First-principles data

compound	symmetry	method	Reuss bulk modulus KR at room temperature (r2SCAN) [GPa]
K2NiF4-type Ba₂SnO₄	-	r2SCAN, Reuss's bound at 300 K	103.6
hexagonal Sc₂GeN	P6₃/mmc, #194	r2SCAN+rVV10, Reuss's bound at 300 K	127.9